Calculated properties

Formula & Symmetry & Case & Functional & Remark & Isotropic ¹⁷⁷Hf hyperfine coupling a [MHz] & Axial ¹⁷⁷Hf hyperfine coupling b (A∥ = a + 2b) [MHz] \\
\hline
baddeleyite-type HfO2 & - & Sr-vacancy pair (Sr_Hf–V_O), charge -1, spin 1/2, on the O site with 3 Hf at a mean 2.08 Å, about C1 symmetry, nucleus: Hf with 6 O at 2.05 to 2.18 Å, with the most spin & DD-PBE0 on HSE06 geometries & hardly checked against measurements for such a metal; the orbital term is left out, and may be large; the isotropic part lacks core polarization & 225 & 14.4 \\
HfZrO4 & Pc & Y on Zr's site, polar orthorhombic phase, Hf and Zr in alternate (001) planes, charge +1, spin 1, about C1 symmetry, nucleus: Hf with 7 O at 2.05 to 2.22 Å, 3.69 Å from the atom with the most spin & DD-PBE0 on HSE06 geometries & a lower, rearranged state exists; the isotropic part lacks core polarization & -10.7 & 0.33 \\
HfSiO4 & I4_1/amd, tetragonal & Co-on-Hf substitution, charge 0, spin 5/2, about Cs symmetry, nucleus: Hf with 8 O at 2.08 to 2.28 Å, 3.84 Å from the atom with the most spin & DD-PBE0 on HSE06 geometries & hardly checked against measurements for such a metal; the isotropic part lacks core polarization & -3.49 & -0.08 \\
α-quartz SiO2 & - & Hf-S pair (Hf_Si–S_O), charge -1, spin 1/2, about C1 symmetry, nucleus: Hf with 3 O at 1.94 to 1.97 Å and 1 S at 2.42 Å, part of the defect and with the most spin & DD-PBE0 on HSE06 geometries & hardly checked against measurements for such a metal; this charge is never the stable one; the orbital term is left out, and may be large; the isotropic part lacks core polarization & 281 & 16.2 \\
alpha-Al2O3 & R-3c, rhombohedral & Hf-Si pair (Hf_Al–Si_Al), charge -1, spin 1/2, about C3 symmetry, nucleus: Hf with 6 O at 1.99 to 2.22 Å, part of the defect, 2.66 Å from the atom with the most spin & DD-PBE0 on HSE06 geometries & this charge is never the stable one; the isotropic part lacks core polarization & 28.3 & 1.53 \\
β-Si3N4 & - & Hf-Mg pair (Hf_Si–Mg_Si), charge -1, spin 1/2, about Cs symmetry, nucleus: Hf with 5 N at 1.98 to 2.64 Å, part of the defect, 1.98 Å from the atom with the most spin & r2SCAN on HSE06 geometries & the isotropic part lacks core polarization & -26.8 & 7.32 \\
monoclinic Ga2O3 & - & Ca-Hf pair (Ca_Ga–Hf_Ga), charge +1, spin 1/2, on the Ga site with 6 O at a mean 2.00 Å and the Ga site with 6 O at a mean 2.00 Å, about C1 symmetry, nucleus: Hf with 6 O at 1.96 to 2.16 Å, part of the defect, 5.16 Å from the atom with the most spin & HSE & the isotropic part lacks core polarization & -0.05 & 0.02 \\